Formula & Space group & System & Method & Remark & Result \\
\hline
InGa6N4As3 & R3m & - & PET-OMat-S (machine-learned potential) & without LO-TO splitting & top zone-centre optical mode 584 cm⁻¹ \\
Cr3Sn & Pm-3n & on the lattice of Mo3Sn & PBEsol & - & calculated band-gap energy 0.00 eV \\
In2AlP2As & P3m1, No. 156 & +1.6% biaxial strain in the (0001) plane, other dimensions held & r2SCAN & - & hole eff. mass (directional harmonic avg.) 0.197 m_e; strain-induced change in total energy 6.443 meV atom⁻¹; mean in-plane stress (negative in compression) 2.548 GPa \\
NpI3 & - & ultrathin sheet & r2SCAN & - & hole eff. mass (directional harmonic avg.) 0.616 m_e; maximum local spin moment 3.970 μB \\
YTeF & P6_3/mmc, No. 194 & +2.4% uniaxial strain along [11-20] & HSE06 & - & calculated direct band gap 1.746 eV; strain-induced change in total energy 2.835 meV atom⁻¹; uniaxial stress σ (positive in tension) 1.577 GPa \\
HfTa2WO10 & P4, No. 75 & at 10 GPa & r2SCAN & - & atomic volume 12.1 Å3/atom \\
C4H11NO2 & P2_1/c, No. 14 & - & r2SCAN-L & - & hole eff. mass (directional harmonic avg.) 1.800 m_e \\
AgSb2Br12 & P-1, No. 2 & - & r2SCAN+D3(BJ) & - & atomic volume 30.7 Å3/atom \\
TaVSi6C8 & Pm, No. 6 & +3% uniaxial strain along [100] & optB88-vdW & - & DOS within ~0.4 eV of E_F 0.241 states/eV per atom; DOS spin polarization near E_F 2.74 %; maximum local spin moment 0.546 μB \\
Hg2Zn2SeTe3 & P3m1, No. 156 & - & PET-OMat-S (machine-learned potential) & - & atomic volume 31.7 Å3/atom \\
AlAs & Cmcm, No. 63 & - & WC & doubtful & average band velocity magnitude at E_F 5.799 10⁵ m/s \\
Mg2Hg2Zn3CuS8 & Pm, No. 6 & - & LAK & - & DOS within ~0.4 eV of E_F 0.307 states/eV per atom \\
FeCo5Ga2 & I4/mmm, No. 139 & -1% uniaxial strain along [100] & r2SCAN & - & net magnetization 1.32 Bohr magnetons per atom \\
Pb3FeNb2O9 & P-3m1, No. 164 & on the lattice of Ba3FeNb2O9 & r2SCAN & - & average nearest-neighbour interatomic distance 2.134 Å; mean distance between the lead site and the 12 closest atoms 2.896 Å \\
Sr4Mg5La & P4/mmm, No. 123 & - & MACE-MPA-0 (machine-learned potential) & - & Voigt–Reuss–Hill shear modulus 14.41 GPa; polycrystalline Young's modulus (Hill) 35.51 GPa; elastic tensor component C11 32.82 GPa; elastic tensor component C12 15.87 GPa; elastic tensor component C13 17.12 GPa; elastic tensor component C33 32.64 GPa \\
Al5Ga3P4As4 & P1, No. 1 & - & r2SCAN & - & DOS within ~0.4 eV of E_F 0.262 states/eV per atom \\
Ta2Ag2C & R-3m, No. 166 & - & BEEF-vdW & - & DOS within ~0.2 eV of E_F 0.554 states/eV per atom \\
Sc8Ge4TeSe3 & R-3m, No. 166 & - & WC & doubtful: it includes the strain energy of another functional's geometry & ΔE_f -1.28 eV/atom \\
CdCrSi4O10 & P4/ncc & on the lattice of MgCrSi4O10 & PBEsol+DMFT & - & calculated band-gap energy 3.56 eV \\
Sr3MoO6 & C2/m & at 5 GPa & r2SCAN & - & median ħω of optical transitions 7.909 eV \\
Mg3IrO6 & R-3, No. 148 & - & MACE-MPA-0 (machine-learned potential) & - & Voigt–Reuss–Hill shear modulus 48.02 GPa; polycrystalline Young's modulus (Hill) 126.4 GPa; elastic tensor component C11 190.1 GPa; elastic tensor component C12 87.15 GPa; elastic tensor component C13 79.81 GPa; elastic tensor component C33 160.5 GPa \\
Ag3Pd3InSb & Imm2, No. 44 & +1.2% biaxial strain in the (010) plane & r2SCAN & - & a 4.847 Å; unit-cell parameter b 4.738 Å; length of lattice vector c 12.38 Å; ρ_calc 10.27 g/cm^3; average nearest-neighbour interatomic distance 2.773 Å; shortest Pd–neighbor distance in the first coordination shell 2.730 Å \\
YGaN2 & P3m1, No. 156 & - & HSE06@PBE & - & calculated direct band gap 2.495 eV \\
Cu6Sn & R-3m & - & PBEsol & - & DOS within ~0.2 eV of E_F 0.295 states/eV per atom \\